AlCl3 on the α-cristobalite SiO2(101) facet with 4.9 Cl atoms per nm² (molecular adsorption, coverage 0.61 nm⁻²) was studied in r2SCAN+rVV10 (remark: not checked against measurements; counts from the monomer, though the vapour can be largely dimers), where its adsorption energy (negative if bound) equals -0.61 eV.

Within r2SCAN+rVV10, NMe3 adsorbed on bare Cu(111) (undissociated, 1.14 molecules/nm²) (remark: this method missed its lab check) is found to have an adsorption energy (negative if bound) of -1.04 eV.

Within rev-vdW-DF2, atomic Cl adsorbed on Ru/Si-terminated CsCl-type RuSi(110) (remark: this method missed its lab check) is found to have an adsorption energy (negative if bound) of -3.04 eV and a formation energy (against HCl(g) and H2(g)) of -0.76 eV.

Ti(OiPr)4 adsorbed on bare W(110) (undissociated, 0.67 molecules/nm²) was studied in r2SCAN+rVV10 (remark: this method missed its lab check), where its adsorption energy (negative if bound) equals -3.89 eV.